transition-state theory on optB88-vdW//r²SCAN+rVV10 predicts that tris(acetylacetonato)ruthenium adsorbed on a full inhibitor layer of bis(dimethylamino)dimethylsilane (bound by SiMe2(NMe2)2 + H* → SiC4H12N* + C2H7N; 2.1 per nm²) on amorphous SiO2 surface bearing 4.1 OH groups per nm² (1.45 nm² cell) (remark: not checked against measurements; crowded by its periodic images; one patch of a glass that a learned potential made; the slab has a lower form; with estimated vibrations) has an Ea(molecular desorption, 250 °C) in the Arrhenius rate law of 1.10 eV, a lg(k_des/s⁻¹), molecular desorption, T = 150 °C of 6.2, a lg(k_des/s⁻¹), molecular desorption, T = 250 °C of 8.7 and a lg(k_des/s⁻¹), molecular desorption, T = 350 °C of 10.4.
transition-state theory on HSE06-D3(BJ)//r²SCAN+rVV10 gives dichlorobis(cyclopentadienyl)hafnium adsorbed on a full inhibitor layer of acetylacetone (enol) (bound by Hacac + NH2* → C5H7O2* + NH3; 3.4 per nm²), less one molecule per cell, on amorphous Si3N4 surface with 4.3 NH2 nm⁻² and 4.3 NH nm⁻² (1.16 nm² cell) (remark: not checked against measurements; one patch of a glass that a learned potential made; the slab has a lower form; with estimated vibrations) an Ea(molecular desorption, 250 °C) in the Arrhenius rate law of 0.89 eV, a lg(k_des/s⁻¹), molecular desorption, T = 150 °C of 7.1, a lg(k_des/s⁻¹), molecular desorption, T = 250 °C of 9.1 and a lg(k_des/s⁻¹), molecular desorption, T = 350 °C of 10.5.
transition-state theory on rev-vdW-DF2//r²SCAN+rVV10 gives tetrakis(ethylmethylamido)hafnium adsorbed on a full inhibitor layer of acetylacetone (enol) (bound by Hacac → C5H7O2* + ½ H2; 2.5 per nm²) on clean ruthenium (0001) surface (1.57 nm² cell) (remark: not checked against measurements; with estimated vibrations) an Ea(molecular desorption, 250 °C) in the Arrhenius rate law of 0.88 eV, a lg(k_des/s⁻¹), molecular desorption, T = 150 °C of 9.9 and a lg(k_des/s⁻¹), molecular desorption, T = 250 °C of 12.0.
transition-state theory on HSE06-D3(BJ)//r²SCAN+rVV10 predicts that Mo(CO)6 adsorbed on a full inhibitor layer of 1,2,4-triazole (bound by triazole + OH* → C2H2N3* + H2O; 2.7 per nm²), less one molecule per cell, on amorphous Al2O3 surface bearing 7.2 OH groups per nm² (1.11 nm² cell) (remark: not checked against measurements; one patch of a glass that a learned potential made; the slab has a lower form; with estimated vibrations) has an Ea(molecular desorption, 250 °C) in the Arrhenius rate law of 0.56 eV, a lg(k_des/s⁻¹), molecular desorption, T = 150 °C of 9.8, a lg(k_des/s⁻¹), molecular desorption, T = 250 °C of 11.1 and a lg(k_des/s⁻¹), molecular desorption, T = 350 °C of 11.9.
transition-state theory on r²SCAN+rVV10 predicts that pentakis(dimethylamido)tantalum adsorbed on a full inhibitor layer of butanethiol (bound by BuSH → C4H9* + S* + ½ H2; 2.7 per nm²) on clean tungsten (110) surface (1.48 nm² cell) (remark: not checked against measurements; with estimated vibrations) has an Ea(molecular desorption, 250 °C) in the Arrhenius rate law of 0.84 eV, a log10 of the desorption prefactor of the molecularly adsorbed species in s⁻¹ at 250 °C of 19.6, a lg(k_des/s⁻¹), molecular desorption, T = 150 °C of 9.6, a lg(k_des/s⁻¹), molecular desorption, T = 250 °C of 11.5 and a lg(k_des/s⁻¹), molecular desorption, T = 350 °C of 12.8.